Compound	Space group	Theory	Width of the photon-energy range with hyperbolic dispersion [eV]	Mean interband ε″ (800–2500 nm)
trigonal Ag₄ZnGa₇	P-3m1	r²SCAN	0.00	68
hexagonal Zr₆GeTe₂	P-62m	r²SCAN	0.00	36
orthorhombic Sc₂MgZn₈	Immm	r²SCAN	0.00	52
orthorhombic Zr₄Sn	Imma	r²SCAN	0.00	49